Computed values

At the DFT-HSE06 level, InAl3P2SbAs (#8) ((100) in-plane biaxial strain of -1%) shows a theoretical bandgap of 1.61 eV. According to DFT-PBEsol, TaTiCo3Cu (#160) ([0001] axis strained by +2.4%, remaining dimensions unchanged) has a theoretical bandgap of 0.00 eV. At the DFT (LDA) level, PtFe5 (#12) (spin-paired calculation) shows a theoretical bandgap of 0.00 eV. At the WC level, TaNbMn (Imma) (no spin) shows a theoretical bandgap of 0.00 eV. Experimentally, unstrained BeO (P63mc) has a band gap of 10.6 eV. According to PBE0@PBE, beta-BeO ((001) in-plane biaxial strain of +1%) has a theoretical bandgap of 9.66 eV. According to HSE12s+SOC, Ba4BiO6 (#167) has a theoretical bandgap of 0.00 eV. At the PBEsol+DMFT level, MnP-type VS ([100] axis strained by +1.6%, remaining dimensions unchanged) shows a theoretical bandgap of 0.00 eV. According to MN12-L, Ba3WO6 (#225) (external pressure of 15 GPa) has a theoretical bandgap of 3.20 eV. According to DFT-PBEsol, CaTeSe2 (#99) (in the unit cell of BaTeSe2) has a theoretical bandgap of 0.00 eV. According to revPBE0+SOC, C8O4Se2 (#29) has a theoretical bandgap of 3.03 eV. At the DFT-HSE06 level, La3CuTiS7 (#173) shows a theoretical bandgap of 2.64 eV. According to DFT-HSE06, Nb10Mo (#12) has a theoretical bandgap of 0.00 eV. At the DFT-PBEsol level, BaHg2P2 (#164) (in the unit cell of RaHg2P2) shows a theoretical bandgap of 0.00 eV. At the PBE0@PBE level, RbLiSe (P4/nmm) (+2.4% uniaxial strain along [100]) shows a theoretical bandgap of 4.06 eV. At the DFT-PBEsol level, CaPdSnGe (#160) shows a theoretical bandgap of 0.00 eV. At the DFT-HSE06 level, Mg2HgZnSeTe3 (#38) shows a theoretical bandgap of 1.50 eV. According to DFT-HSE06, Pb2Cd2SSe3 (#8) (external pressure of 1.5 GPa) has a theoretical bandgap of 1.04 eV. According to PBEsol+D3, In2Ga3Al3Sb8 (#156) has a theoretical bandgap of 0.00 eV. At the rVV10 level, C5H4N2O2 (#11) (-1% [010] uniaxial strain) shows a theoretical bandgap of 2.71 eV. At the DFT-HSE06 level, RbYbSe2 (#194) (in the unit cell of KYbSe2) (remark: 4f levels left out) shows a theoretical bandgap of 2.84 eV. At the DFT (LDA) level, Na3PTe4 (#31) shows a theoretical bandgap of 0.86 eV. According to r2SCAN+rVV10, In2GeCl6 (#164) (remark: doubtful: two programs disagree under rev-vdW-DF2) has a theoretical bandgap of 1.34 eV. According to CAM-B3LYP, CsAgO (#139) has a theoretical bandgap of 5.62 eV. According to DFT-r2SCAN, Au2AgSb (#123) has a theoretical bandgap of 0.00 eV. According to optB88-vdW, La2Mo2C3 (C2/m) (+3% biaxial strain in the (100) plane, other dimensions held) has a theoretical bandgap of 0.00 eV. At the rVV10 level, HfPd2Se6 (#12) ((010) in-plane biaxial strain of -1%) shows a theoretical bandgap of 0.00 eV. At the DFT-HSE06 level, ScTlTe2O8 (#164) shows a theoretical bandgap of 4.47 eV. According to rSCAN, CrAu6In (#123) (ferromagnetic) has a theoretical bandgap of 0.00 eV. According to DFT (LDA), Ni2SbPO8 (#44) has a theoretical bandgap of 0.00 eV. At the DFT-HSE06 level, Cs2MnCl5Br (#107) (UUD spin structure) shows a theoretical bandgap of 2.01 eV. According to r2SCAN+D3(BJ), NbMo3S7Se (#8) has a theoretical bandgap of 0.00 eV. When unstrained RuGa2 (Fddd) is measured, the optical gap is 0.85 eV (298 K). According to MS1, RuGa2 (Fddd) (+0.5% biaxial strain in the (001) plane) has a theoretical bandgap of 0.23 eV.